Task: estimate the derived from HSE06, and from the study of a defect (r²SCAN, against HSE06's band edges) result for a vanadium-for-aluminum substitution in Sr₃Al₂P₄ (C2/c, no. 15).
Answer: depth of the V acceptor level from the nearest band edge 0.44 eV